[r2SCAN+rVV10] BaB2O4 in Pbcn, (001) surface plane: ionization energy = 5.8 eV
[r2SCAN+rVV10] chalcopyrite AlAgTe2, (110) surface plane: ionization energy = 5.6 eV
[r2SCAN] KC2PO4N4H6 in Fdd2, (110) surface plane: ionization energy = 6.5 eV
[r2SCAN] BiF3 in Pnma, (011) surface plane: ionization energy = 7.5 eV
[r2SCAN+U+rVV10] Fe(NO3)2 in P21/c, (10-1) surface: ionization energy = 7.0 eV
[r2SCAN+rVV10] K2MgCl4 in Fd-3m, (100) surface: ionization energy = 7.2 eV
[r2SCAN] HfGeO4 in I41/amd, (100) surface: ionization energy = 7.5 eV
[r2SCAN] Na3LiMo6Se8 in P-1, (001) surface: ionization energy = 3.4 eV
[r2SCAN+rVV10] GaInMgS4 in P4_122, (110) surface plane: ionization energy = 6.2 eV
[r2SCAN] RuBiS in Pbca, (010) surface plane: ionization energy = 4.7 eV
[r2SCAN+rVV10] BiMgCs in P6_3/mmc, (0001) surface plane: ionization energy = 1.8 eV
[r2SCAN+rVV10] BiCaO2Cl in P2_1/m, (100) surface plane: ionization energy = 6.4 eV
[r2SCAN] ordered K0.5Na0.5P in P2_12_12_1, (101) surface plane: ionization energy = 1.9 eV
[r2SCAN] Ta2SrO6 in R32, (01-15) surface plane: ionization energy = 7.0 eV
[r2SCAN] YInTiO5 in Pnma, (210) surface: ionization energy = 6.8 eV
[r2SCAN] Pd3Rb2Se4 in Fmmm, (001) surface plane: ionization energy = 3.7 eV
[r2SCAN+rVV10] SnBaSeS in P2_1/c, (010) surface plane: ionization energy = 4.2 eV
[r2SCAN] BeHg3S4 in I-42m, (001) surface plane: ionization energy = 5.8 eV
[r2SCAN+rVV10] BiAcO2Te in Cmcm, (110) surface plane: ionization energy = 4.8 eV
[r2SCAN+rVV10] Al3SbTe6 in P-31c, (11-20) surface: ionization energy = 5.5 eV
[r2SCAN] Ni3Al4O9 in C2/m, (100) surface: ionization energy = 5.1 eV
[r2SCAN+rVV10] V3KO8 in P2_1/m, (001) surface plane: ionization energy = 6.5 eV
[r2SCAN] parawollastonite (CaSiO3), (001) surface plane: ionization energy = 6.1 eV
[r2SCAN] TiTl2O3 in Cmcm, (110) surface plane: ionization energy = 5.4 eV
[r2SCAN] AlFeLi2O4 in C222_1, (110) surface plane: ionization energy = 5.5 eV
[r2SCAN] GaBeSiN3 in Cc, (010) surface plane: ionization energy = 6.2 eV
[r2SCAN] W2HfCaN6 in C2/c, (110) surface plane: ionization energy = 6.1 eV
[r2SCAN+rVV10] antifluorite Li2Te, (111) surface plane: ionization energy = 4.7 eV
[r2SCAN+U] pyrochlore Mn2Sb2O7, (100) surface plane: ionization energy = 5.3 eV
[r2SCAN] WLu6O12 in R-3, (0001) surface plane: ionization energy = 6.1 eV
[r2SCAN] Al2GaN3 in I-4m2, (100) surface plane: ionization energy = 5.7 eV
[r2SCAN+rVV10] WSnCs2N4 in I-4, (100) surface plane: ionization energy = 3.2 eV